DFT results

Q: What does transition-state theory on r²SCAN+rVV10 give for the reaction CoCp(CO)2 → Co(C5H5)(CO)* + CO (neutral ligand's displacement) on α-cristobalite SiO2(101) with 4.9 single silanols per nm² (1.63 nm² cell) (remark: not checked against measurements; the products lie above the transition state)?
A: The log10 of the reaction rate per free site in s⁻¹ from the gas at 1 Torr and 100 °C is -14.6, the log10 of the reaction rate per free site in s⁻¹ from the gas at 1 Torr and 200 °C is -11.3, the log10 of the reaction rate per free site in s⁻¹ from the gas at 1 Torr and 300 °C is -9.2, the log10 of the reaction rate per free site in s⁻¹ from the gas at 1 Torr and 400 °C is -7.6, the log10 of the rate coefficient in s⁻¹ for crossing the barrier out of the adsorbed state at 100 °C is -11.5 and the log10 of the rate coefficient in s⁻¹ for crossing the barrier out of the adsorbed state at 200 °C is -6.2.

Q: What does transition-state theory on r²SCAN+rVV10 give for the etch step (*Ge)GeF3 + Br(g) → *Ge• + GeBrF3(g) (Br• breaking the last Ge-Ge back bond; once the site has reacted with 2 F2) on Ge(110), with one F on each top Ge atom (1.36 nm² cell) (remark: this method missed its lab check on barriers; semilocal DFT tends to lower or remove radicals' barriers; without the halogen atom's spin-orbit coupling)?
A: The log10 of the reaction rate per free site (s⁻¹) from the gas at 1 Torr and 25 °C is 2.3, the log10 of the reaction rate per free site (s⁻¹) from the gas at 1 Torr and 250 °C is 3.1 and the log10 of the reaction rate per free site (s⁻¹) from the gas at 1 Torr and 600 °C is 3.5.

Q: What does transition-state theory on rev-vdW-DF2//r²SCAN+rVV10 give for the etch step (*N)2(*NH)SiF + HCl(g) → (*N)(*NH)SiClF + *NH (HCl breaking the Si-N back bond (to *N)) on amorphous Si3N4 surface with 4.3 F/nm² and 4.3 NH/nm² (at the Si that starts bonded to F at 1.59, N at 1.69, N at 1.80 and N at 1.84 Å, whose 1.80 Å bond breaks, 1.16 nm² cell) (remark: r2SCAN+rVV10 missed its lab check on barriers; its edge-sharing tetrahedra may be unusually reactive; one patch of a glass that a learned potential made; one site of one small amorphous model; the surface is metastable, as it has a lower form)?
A: The log10 of the reaction rate per free site in s⁻¹ from the gas phase at 1 Torr and 25 °C is -12.1, the log10 of the reaction rate per free site in s⁻¹ from the gas phase at 1 Torr and 250 °C is -6.2, the log10 of the reaction rate per free site in s⁻¹ from the gas phase at 1 Torr and 600 °C is -2.9, the common logarithm of the rate coefficient in s⁻¹ for crossing the barrier from the adsorbed state at 25 °C is -8.4, the common logarithm of the rate coefficient in s⁻¹ for crossing the barrier from the adsorbed state at 250 °C is 0.1 and the common logarithm of the rate coefficient in s⁻¹ for crossing the barrier from the adsorbed state at 600 °C is 4.6.

Task: estimate the transition-state theory on HSE06-D3(BJ)//r²SCAN+rVV10 result for the ligand transfer F* + AlCl2(CH3) → Cl* + AlFCl(CH3), which hands Cl to a top Al atom (originally bonded to 3 O and 3 F) on fluorinated α-Al2O3 (0001) surface with an F coverage of 15.3 nm⁻² (1.37 nm² cell) (remark: r2SCAN+rVV10 missed its lab check on barriers; a surface atom is also pulled from its site; the products lie above the transition state).
Answer: log10 of the reaction rate per free site (s⁻¹) from the gas at 1 Torr and 150 °C -13.1, log10 of the reaction rate per free site (s⁻¹) from the gas at 1 Torr and 250 °C -10.5, log10 of the reaction rate per free site (s⁻¹) from the gas at 1 Torr and 350 °C -8.7, log10 of the unimolecular rate constant in s⁻¹ at 150 °C, adsorbed state to transition state -6.5, log10 of the unimolecular rate constant in s⁻¹ at 250 °C, adsorbed state to transition state -3.0 and log10 of the unimolecular rate constant in s⁻¹ at 350 °C, adsorbed state to transition state -0.6